Compound & Space group & Case & Method & Remark & Result \\
\hline
Cs$_2$Li$_3$Br$_5$ & C2/m & Br-site Se (4-fold site), on 1 of 15 sublattice sites & r2SCAN+D3(BJ) & - & net magnetic moment of the simulation cell (spin only) 1 μB; max. atomic spin moment m$_s$ 0.330 μB \\
MnF2 & Pbcn & Al substituting for Mn, 1 in 8 & PBEsol & doubtful: the moment doesn't fit the electron count, so bands are partly filled on this k-mesh & net magnetic moment of the simulation cell (spin only) 4.469 μB; max. atomic spin moment m$_s$ 4.281 μB \\
Ca$_3$MnN$_3$ & Cmcm & N-site O (5-fold site), on 1 of 12 sublattice sites & LDA+U & - & net magnetic moment of the simulation cell (spin only) 1 μB; max. atomic spin moment m$_s$ 2.999 μB \\
Ca$_4$IrO$_6$ & R$\bar{3}$c & Ir-site Rh, on 1 of 4 sublattice sites & r2SCAN+rVV10 & - & net magnetic moment of the simulation cell (spin only) 4 μB; max. atomic spin moment m$_s$ 0.681 μB \\
ZrNb$_2$MoS$_8$ & P3m1 & Nb-site Cr (site 1 of 2), on 1 of 6 sublattice sites & HSEsol & - & net magnetic moment of the simulation cell (spin only) 4.872 μB; max. atomic spin moment m$_s$ 2.719 μB \\
InAl$_5$N$_4$As$_2$ & R3 & Al-site Zn (site 2 of 3), on 1 of 10 sublattice sites & r2SCAN+D3(BJ)-ATM & doubtful & net magnetic moment of the simulation cell (spin only) 0.250 μB; max. atomic spin moment m$_s$ 0.054 μB \\
SiS$_2$ (silicon(IV) sulfide) & P2$_1$/c & Si-site Sb, on 1 of 12 sublattice sites & r2SCAN+D3(BJ) & - & net magnetic moment of the simulation cell (spin only) 1 μB; max. atomic spin moment m$_s$ 0.201 μB \\
Ti$_2$Pd$_2$InSb & Fdd2 & neutral vacant Ti site, simulation box of 24 atoms & r2SCAN+D3(BJ)-ATM & doubtful: the moment doesn't fit the electron count, so bands are partly filled on this k-mesh & net magnetic moment of the simulation cell (spin only) 3.438 μB; max. atomic spin moment m$_s$ 0.546 μB \\
Ag$_2$FeGeSe$_4$ & Pmn2$_1$ & neutral native Ge interstitial, simulation box of 32 atoms & HSE06 & doubtful & net magnetic moment of the simulation cell (spin only) 0.491 μB; max. atomic spin moment m$_s$ 3.425 μB \\
Ba$_2$ZrFeO$_6$ & Fm$\bar{3}$m & Ba-site Rb, on 1 of 6 sublattice sites & HSE06 & doubtful: the run may have ended in a false, metastable or unconverged electronic or spin state & net magnetic moment of the simulation cell (spin only) 7 μB; max. atomic spin moment m$_s$ 2.313 μB \\
chalcopyrite ZGP & - & Zn-site Nb, on 1 of 8 sublattice sites & HSE06 & doubtful & net magnetic moment of the simulation cell (spin only) 1 μB \\
Rb$_2$LaBiSe$_4$ & P2/m & neutral antisite Rb on the La sublattice, simulation box of 32 atoms & r2SCAN & doubtful: the moment doesn't fit the electron count, so bands are partly filled on this k-mesh & net magnetic moment of the simulation cell (spin only) 1.745 μB; max. atomic spin moment m$_s$ 0.101 μB \\
ScMnO$_3$ & P2$_1$/c & O-site S (site 1 of 3), on 1 of 24 sublattice sites & r2SCAN+rVV10 & not the ground state & net magnetic moment of the simulation cell (spin only) 32 μB; max. atomic spin moment m$_s$ 3.451 μB \\
calciotantite (CaTa$_4$O$_{11}$) & - & Ta-site Hf (site 2 of 2), on 1 of 8 sublattice sites & r2SCAN+D3(BJ) & - & net magnetic moment of the simulation cell (spin only) 1 μB; max. atomic spin moment m$_s$ 0.406 μB \\
sulphotsumoite (Bi$_3$Te$_2$S) & - & Bi-site Ta (next to 3 Bi), on 1 of 18 sublattice sites & MS0 & doubtful & net magnetic moment of the simulation cell (spin only) 0.444 μB; max. atomic spin moment m$_s$ 0.167 μB \\
Sr$_2$As & I4/mmm & neutral native As interstitial, simulation box of 30 atoms & r2SCAN+D3(BJ) & doubtful & net magnetic moment of the simulation cell (spin only) 0.110 μB; max. atomic spin moment m$_s$ 0.053 μB \\
Li$_2$CoGeS$_4$ & Pc & S-site Te (site 1 of 4), on 1 of 16 sublattice sites & r2SCAN+rVV10 & - & net magnetic moment of the simulation cell (spin only) 12 μB; max. atomic spin moment m$_s$ 2.459 μB \\
AsP$_3$ & - & As-site Pb in a sheet, on 1 of 12 sublattice sites & TASK & - & net magnetic moment of the simulation cell (spin only) 1 μB; max. atomic spin moment m$_s$ 0.148 μB \\
Mg$_3$MnN$_3$ & P$\bar{3}$ & neutral vacant N site, simulation box of 42 atoms & PBEsol+U & - & net magnetic moment of the simulation cell (spin only) 1 μB; max. atomic spin moment m$_s$ 3.171 μB \\
MgZn$_7$S$_7$Se & P3m1 & S-site N (site 6 of 7), on 1 of 21 sublattice sites & r2SCAN & doubtful & net magnetic moment of the simulation cell (spin only) 0.302 μB; max. atomic spin moment m$_s$ 0.074 μB \\
In$_3$GaP$_3$As & P3m1 & neutral vacant As site, simulation box of 32 atoms & WC & doubtful & net magnetic moment of the simulation cell (spin only) 0.333 μB; max. atomic spin moment m$_s$ 0.067 μB \\
wurtzite-stannite Ag$_2$HgSnSe$_4$ & - & Ag-site Fe, on 1 of 8 sublattice sites & r2SCAN & doubtful: the moment doesn't fit the electron count, so bands are partly filled on this k-mesh & net magnetic moment of the simulation cell (spin only) 3.25 μB; max. atomic spin moment m$_s$ 3.172 μB \\
thortveitite (Sc2Si2O7) & C2/m & Mn substituting for Si, 1 in 6 & PBEsol+SOC & - & net magnetic moment of the simulation cell (spin only) 2.998 μB; max. atomic spin moment m$_s$ 2.497 μB; magnitude of the largest atomic orbital magnetic moment 0.033 μB \\
K2MgCl2I2 & I4/mmm & S substituting for Cl, 1 in 10 & LDA & - & net magnetic moment of the simulation cell (spin only) 1 μB; max. atomic spin moment m$_s$ 0.608 μB \\
ZnTe (zinc telluride) & F$\bar{4}$3m & Zn-site Hf, doped with 25% hafnium & LDA & doubtful: the moment doesn't fit the electron count, so bands are partly filled on this k-mesh & net magnetic moment of the simulation cell (spin only) 0.925 μB; max. atomic spin moment m$_s$ 0.551 μB \\
MgVO3 & Cmcm & Co substituting for Mg, 1 in 6 & BEEF-vdW & doubtful: the moment doesn't fit the electron count, so bands are partly filled on this k-mesh & net magnetic moment of the simulation cell (spin only) 8.85 μB; max. atomic spin moment m$_s$ 2.521 μB \\
ZrO$_2$ (zirconium oxide) & C2/m & neutral vacant Zr site (site 2 of 2), simulation box of 36 atoms & optB88-vdW & - & net magnetic moment of the simulation cell (spin only) 4.001 μB; max. atomic spin moment m$_s$ 0.624 μB \\
ferroelectric lithium metatantalate & R3c & Li-site Rh, on 1 of 8 sublattice sites & PBEsol & - & net magnetic moment of the simulation cell (spin only) 2 μB; max. atomic spin moment m$_s$ 1.354 μB \\
Cs2HfF4Cl2 & C2/m & Te substituting for Cl, 1 in 8 & PBEsol & - & net magnetic moment of the simulation cell (spin only) 1 μB; max. atomic spin moment m$_s$ 0.574 μB \\
MnHfAs$_2$ & P$\bar{3}$m1 & As-site Si (next to 3 Hf and 3 Mn), on 1 of 16 sublattice sites & r2SCAN & doubtful & net magnetic moment of the simulation cell (spin only) 32.94 μB \\
magnesium aluminum oxide spinel & Fd$\bar{3}$m & Mg-site Cu, doped with 25% copper & PBEsol & - & net magnetic moment of the simulation cell (spin only) 1 μB; max. atomic spin moment m$_s$ 0.610 μB \\
Na$_2$MnSiO$_4$ (sodium manganese orthosilicate) & Pc & neutral native Mn interstitial, simulation box of 32 atoms & r2SCAN+rVV10 & - & net magnetic moment of the simulation cell (spin only) 23.07 μB; max. atomic spin moment m$_s$ 4.153 μB \\